the RPA on a reaction (on r2SCAN's orbitals, with some energies from r2SCAN) run on ScNiSi (Pnma), reaction: uptake_O2 (remark: with the correction of another form of a product) finished: energy given off on taking up O2 by the RPA = 10.99 eV per molecule
the RPA on a reaction (on r2SCAN's orbitals) run on B11 TiAg (P4/nmm), reaction: uptake_O2 finished: energy given off on taking up O2 by the RPA = 11.07 eV per molecule
the RPA on a reaction (on r2SCAN's orbitals) run on rock-salt ZrC (Fm-3m), reaction: uptake_O2 finished: energy given off on taking up O2 by the RPA = 9.07 eV per molecule